First-principles data

Q: What does HSE06 on r²SCAN geometries give for an In atom (bonded to 6 O; 3.72 Å from the defect) at interstitial H (charge -1; as H on metal; nearest metals Zn at 1.6 Å, In at 1.9 Å, In at 2.9 Å, Zn at 3.1 Å and In at 3.5 Å) in amorphous In-Zn oxide (In:Zn = 5:1) (remark: such values missed their lab check, which had only other elements; a learned potential made the glass; usually not the lowest form at this charge)?
A: The indium-115 quadrupolar coupling C_Q is 265 MHz.